* amorphous SiO2 with a surface OH density of 4.1 nm⁻², C atom (in C6H6N; bonded to H and 2 C; one of 5 alike) of the adsorbed product of the step OH* + aniline → NHPh* + H2O, coverage = 0.69/nm2: HSE06 ΔSCF on r²SCAN+rVV10 geometries (remark: its lab check passed, but had no case like this; one small patch, and a learned potential made the glass; the surface is metastable, as it has a lower form; the product may have lower forms) core-level C 1s binding energy (from the vacuum level of the adsorbate-free surface, calibrated to one measured line) 290.04 eV
* bare Ru(0001) slab, C atom (bonded to 3 H and Ga, and to Ru of the surface; one of 3 alike) of intact adsorbed GaMe3, coverage = 0.99/nm2: r²SCAN ΔSCF on r²SCAN+rVV10 geometries (remark: its lab check passed, but had no case like this; at best metastable, as a reacted form is lower) core-level C 1s binding energy (from the Fermi level, calibrated to one measured line) 283.41 eV